Formula; Symmetry; Method; Energy of mixing from HfZrCl8 and HfTiCl8 in the P-1 structure [meV/atom]
ordered Hf0.5Zr0.25Ti0.25Cl4; P1; PBE+D3(BJ); 0.508